Computed values

r2SCAN+rVV10 gives GeBi₂Sb₂Se₇ (P-3m1) a density of 6.587 g/cm³, a mean distance to the nearest neighbour of 2.839 Å, a lattice constant a of 4.064 Å, a lattice constant c of 22.68 Å and a mean distance from the Se site to its first shell of neighbours of 2.905 Å.